Simulation summary

Task: estimate the LAK on r²SCAN geometries result for an O atom (bonded to 2 In, 1 Ga and 1 Zn; 2.87 Å from the defect) (the higher in coupling of 2 such) at an O vacancy holding one H (charge +1; as H on metal; the missing O was bonded to 2 In and 1 Ga; nearest metals Ga at 1.9 Å, In at 2.0 Å, In at 2.4 Å, Ga at 3.3 Å and Zn at 3.4 Å) in a-InGaZnO$_4$ (cooling rate 3 K/ps) (remark: such values missed their lab check; a learned potential made the glass; the sign means little, as η is near 1).
Answer: oxygen-17 quadrupolar coupling C_Q 2.24 MHz